Computed values

1. K3Sr2Bi3Se8 (R-3m): HSE06 calculated VBM–CBM gap 2.0 eV